amorphous Hf0.6Ga0.4O1.1N0.47/InAs by r²SCAN (remark: a learned potential made the glass; this method failed its lab check) → ρ (insulator) 7.846 g/cm^3, insulator's high-frequency relative permittivity ε∞ 4.550
amorphous Si0.8In0.2O1.9/GaN by r²SCAN (remark: a learned potential made the glass) → ρ (insulator) 2.867 g/cm^3, insulator's high-frequency relative permittivity ε∞ 2.352
amorphous Ga2Sn2O7/WSe2 monolayer by r²SCAN (remark: a learned potential made the glass; this method failed its lab check) → ρ (insulator) 5.742 g/cm^3, insulator's high-frequency relative permittivity ε∞ 3.838
amorphous ErYO3/4H-SiC by r²SCAN (remark: a learned potential made the glass) → ρ (insulator) 6.784 g/cm^3, insulator's high-frequency relative permittivity ε∞ 3.763
amorphous La0.9Ti0.1O1.55 on SiGe by r²SCAN (remark: a learned potential made the glass; this method failed its lab check) → ρ (insulator) 6.003 g/cm^3, insulator's high-frequency relative permittivity ε∞ 4.311
amorphous La0.9Zr0.1O1.13N0.28/GaN by r²SCAN (remark: a learned potential made the glass) → ρ (insulator) 5.841 g/cm^3, insulator's high-frequency relative permittivity ε∞ 4.698
amorphous B0.8Ti0.2O1.6 on GaN by r²SCAN (remark: a learned potential made the glass) → ρ (insulator) 1.938 g/cm^3, insulator's high-frequency relative permittivity ε∞ 2.440
amorphous Nd2O3/3C-SiC by r²SCAN (remark: a learned potential made the glass; this method failed its lab check) → ρ (insulator) 6.466 g/cm^3, insulator's high-frequency relative permittivity ε∞ 4.085